DFT results

With rev-vdW-DF2, we obtain for the dissociation of adsorbed SiBr₃I into adsorbed SiBr₂I and Br on Mo/Si-terminated tetragonal MoSi₂(110) (remark: the barrier may be too low, as DFT didn't follow the whole path) a silicon-bromine distance in the activated complex (bond being broken) of 3.84 Å, a rigid-slab imaginary frequency at the first-order saddle point, given as a positive number of 29 cm-1, a net atomic Bader charges summed over the adsorbate in the transition state of -0.86 e and a zero-point energy correction to the forward activation energy of 0.00 eV. With rev-vdW-DF2, we obtain for the decomposition of adsorbed SiBr₄ to adsorbed SiBr₃ and adsorbed Br on silicon-terminated Mo₃Si(110) with 11.8 preadsorbed silicon atoms per square nanometer (1.35 nm² of surface per periodic cell) (remark: the saddle is mainly another motion than the bond's breaking) a silicon-bromine distance in the activated complex (bond being broken) of 2.28 Å, a rigid-slab imaginary frequency at the first-order saddle point, given as a positive number of 57 cm-1, a net atomic Bader charges summed over the adsorbate in the transition state of -0.21 e and a zero-point energy correction to the forward activation energy of -0.02 eV.